Calculated properties

La$_{2}$AuGe (lanthanum gold germanide), (110)-oriented slab, ~10 Å thick, indexed on the ordered crystal's axes, outermost La replaced by Lu; DFT (r2SCAN); work function φ: 3.75 eV
CdIn$_{2}$O$_{4}$ (cadmium indium oxide) (No. 141), Co substitutional on Cd (Co$_{Cd}$), site fraction 1/4; DD-PBE0; calculated HOMO-LUMO gap: 2.272 eV; cell spin magnetic moment: 3 Bohr magnetons; maximum local spin moment: 2.658 Bohr magnetons